WC predicts that the (110) surface of MnFe3PtNi3 in P4mm (3.7 Å film) has a net magnetic moment μ of 2.0 Bohr magnetons per atom. GGA-PBEsol gives a (100) slab of Fe4 Ni5 Pd4 (roughly 9 angstroms thick, using the ordered phase's crystallographic axes, outermost iron atoms replaced by manganese) a D(E) averaged from about 0.2 eV below to about 0.2 eV above E$_F$ of 0.865 states/eV per atom, a spin polarisation near the Fermi level of -58.53 % and a maximum local spin moment of 3.879 μB. LDA gives a (010)-oriented Au3 Sn2 surface in #43 (film thickness 3.5 Å) a work function of 4.5 eV. vdW-DF2 predicts that a (100)-oriented As4 Be1 Mg1 Sn2 surface in #82 (film thickness 14.4 Å) has an E$_{vac}$ − E$_{CBM}$ of 4.1 eV. HSE gives In substituting for Ga (5-fold site) in Ca2Zn4Ga3Al in C222 (1 in 9) a substitutional energy of 0.4 eV. HSE06+D3(BJ) predicts that Ir1 Pt2 S6 in #12 has a D(E) averaged from about 0.2 eV below to about 0.2 eV above E$_F$ of 0.261 states/eV per atom. GGA-PBEsol gives a neutral Sc-on-Ga antisite (next to 5 Ga, 5 Ni and 2 Sc) in ScNi5Ga7 in C2 (26-atom cell) a D(E) averaged from about 0.4 eV below to about 0.4 eV above E$_F$ of 0.518 states/eV per atom. PBEsol+D3(BJ) predicts that Cd$_\text{Ga}$ (4-fold site) in ordered Mg$_{0.5}$Zn$_{0.5}$Ga$_2$O$_4$ in #160 (1 out of 16) has a total spin moment m$_s$ of the cell of 0.940 μB and a maximum local spin moment of 0.047 μB.